Q: What does LAK on r²SCAN geometries give for an O atom (bonded to 1 In, 1 Ga and 1 Zn; 3.66 Å from the defect) at an O vacancy (charge 0; the missing O was bonded to 2 In and 1 Ga; nearest metals In at 1.4 Å, Ga at 1.7 Å, In at 2.2 Å, Ga at 3.7 Å and Ga at 3.7 Å) in amorphous InGaZnO4 (remark: such values missed their lab check; a learned potential made the glass)?
A: The electric quadrupole coupling constant C_Q of the O-17 nucleus is 5.21 MHz.